Computed values

[r2SCAN meta-GGA] Hf2Pd9Al (P4/mmm, no. 123): states at the Fermi level = 0.22 per eV per atom